Simulation summary

At the SevenNet-0+D3(BJ) (machine-learned potential) level, Zn8Se4TeS3 (R3m) shows a G_Hill of 20.72 GPa, a Young's modulus E in the Hill approximation of 56.24 GPa, an elastic modulus C11 of 98.69 GPa, an elastic modulus C12 of 50.88 GPa, an elastic modulus C13 of 45.86 GPa and an elastic modulus C33 of 106.7 GPa.